Computed values

free-standing (112) slab of tetragonal (P42/nmc) Hf₀.₅Zr₀.₅O₂ with 8 cation layers, hkl for a 3.6 × 3.6 × 5.2 Å cell, Hf/Zr planes alternating, 1 × (O → 2 Cl) per face per 37 Å² by r²SCAN+rVV10 (remark: not checked against measurements; the film left that phase as it relaxed, and what it became depends on the search) -> excess energy normalised to surface area, averaged over both sides, taking the crystal and free HCl and H₂O at 0 K as zero 0.545 J/m², E_rel w.r.t. bulk monoclinic P21/c, HCl(g) and H₂O(g) at 0 K 250.9 meV per cation, magnitude of the vacuum potential step across the slab 0.00 eV
unsupported (011) nanosheet comprising 8 cationic layers of orthorhombic Pbcn-ZrO₂, orientation given in the axes of a 5.0 × 5.6 × 5.2 Å cell, both faces clean by r²SCAN+rVV10 (remark: not checked against measurements; the Pbcn crystal isn't quite a minimum; the film left that phase as it relaxed, and what it became depends on the search) -> surface excess energy per unit area relative to the parent crystal, averaged over both sides 1.777 J/m², energy above the bulk monoclinic (P21/c) polymorph 675.4 meV per cation, magnitude of the vacuum potential step across the slab 0.01 eV